Calculated properties

GGA-PBE run on rhombohedral Ni3S2(10-11) surface, 12.2 Å thick finished: average nearest-neighbor distance ⟨dNN⟩ = 2.230 Å, separation of the film's two opposite outermost atomic planes = 10.23 Å, minimum interatomic distance = 2.199 Å
GGA-PBE run on MgZnO2 (R3m), (11-20) surface, 8.2 Å film finished: average nearest-neighbor distance ⟨dNN⟩ = 1.937 Å, separation of the film's two opposite outermost atomic planes = 6.548 Å, minimum interatomic distance = 1.864 Å
GGA-PBE run on CaBe2Ge2-type LaNi2As2(100) surface, 6.4 Å thick finished: average nearest-neighbor distance ⟨dNN⟩ = 2.503 Å, separation of the film's two opposite outermost atomic planes = 4.800 Å, minimum interatomic distance = 2.317 Å
GGA-PBEsol run on La2Pd4CdPb (P-3m1), (10-10) surface, 4.0 Å film finished: average nearest-neighbor distance ⟨dNN⟩ = 2.685 Å, separation of the film's two opposite outermost atomic planes = 2.395 Å, minimum interatomic distance = 2.664 Å
GGA-PBE run on ordered In0.4Ga0.6P(100) surface (Imm2), 4.0 Å thick finished: average nearest-neighbor distance ⟨dNN⟩ = 2.358 Å, separation of the film's two opposite outermost atomic planes = 2.534 Å, minimum interatomic distance = 2.310 Å
GGA-PBEsol run on strontium zirconium titanium oxide Sr2ZrTiO6 (I4/m), (100) facet, 11.2 Å thick finished: average nearest-neighbor distance ⟨dNN⟩ = 2.040 Å, separation of the film's two opposite outermost atomic planes = 10.38 Å, minimum interatomic distance = 1.760 Å
GGA-PBE run on Ta(001) surface (Im-3m), 13.3 Å thick finished: average nearest-neighbor distance ⟨dNN⟩ = 2.813 Å, separation of the film's two opposite outermost atomic planes = 11.28 Å, minimum interatomic distance = 2.760 Å
GGA-PBE run on SiPb(11-20) surface (P63mc), 6.6 Å thick finished: average nearest-neighbor distance ⟨dNN⟩ = 2.734 Å, separation of the film's two opposite outermost atomic planes = 5.075 Å, minimum interatomic distance = 2.724 Å